Calculated properties

KVOF3 (C2/m) by r2SCAN+U -> mean electron mass 16.00 electron masses